{"formula": "W2Mo2Te5SSe2", "sg": "Cm", "case": "Sb substituting for Te (site 4 of 5), 1 in 10", "xc": "SevenNet-l3i5 (machine-learned potential)", "remark": "doubtful: it includes the strain energy of another functional's geometry", "substitution energy [eV]": 0.50}
{"formula": "gallium aluminum nitride GaAlN2", "sg": "P3m1", "case": "Ge dopant on a N site (GeN) (site 6 of 6), 1 in 24", "xc": "DFT-PBEsol", "substitution energy [eV]": 6.30}
{"formula": "Ti2Si3C5", "sg": "Cm", "case": "N dopant on a C site (NC) (site 1 of 5), 1 in 15", "xc": "DFT-PBEsol", "substitution energy [eV]": -2.08}
{"formula": "LiAlPI", "sg": "R3m", "case": "Zn substituting for Li, 1 in 7", "xc": "DFT (LDA)", "substitution energy [eV]": -0.07}
{"formula": "AlPO4", "sg": "I-4", "case": "Ga dopant on an Al site (GaAl), 1 in 5", "xc": "r2SCAN+rVV10", "substitution energy [eV]": 3.29}
{"formula": "SiGe3", "sg": "P-4m2", "case": "Bi dopant on a Si site (BiSi), 1 in 8", "xc": "MACE-MPA-0 (machine-learned potential)", "substitution energy [eV]": 0.95}
{"formula": "half-Heusler PtScSb", "sg": "F-43m", "case": "Ni dopant on a Pt site (NiPt), 1 in 8", "xc": "MACE-MPA-0 (machine-learned potential)", "substitution energy [eV]": 1.01}
{"formula": "calcium silicide Ca5Si3", "sg": "Fmmm", "case": "Ni dopant on a Si site (NiSi) (8-fold site), 1 in 12", "xc": "PET-OMat-S (machine-learned potential)", "substitution energy [eV]": 1.77}